Computed values

We ran r2SCAN+U on molybdenum dioxide [Pbcn, no. 60] and found that its maximum magnetic moment on an individual atom is 1.19 Bohr magnetons, its magnetisation μ_0M is 0.67 T, its absolute DOS spin polarization at E_F is 100 % and its ferromagnetic stabilization energy relative to the lowest competing magnetic order is 7.1 meV per magnetic atom.

We ran r²SCAN on Fe₈S₇Cl [P4mm, no. 99] (remark: the magnetic order is undecided) and found that its maximum magnetic moment on an individual atom is 3.02 Bohr magnetons, its magnetisation μ_0M is 0.02 T and its absolute DOS spin polarization at E_F is 20 %.